- low-density amorphous structure of InGaZnO$_4$ at 5.24 grams per cubic centimetre, O atom (bonded to 1 Ga and 3 Zn; 3.61 Å from the defect) at interstitial H (charge -1; as H on metal; nearest metals Ga at 1.6 Å, Zn at 3.1 Å, Zn at 3.2 Å, Ga at 3.2 Å and Zn at 3.3 Å): r2SCAN (remark: such values missed their lab check; a learned potential made the glass; usually not the lowest form at this charge) ¹⁷O quadrupolar coupling constant C_Q 2.06 MHz, quadrupolar asymmetry parameter η$_Q$ 0.74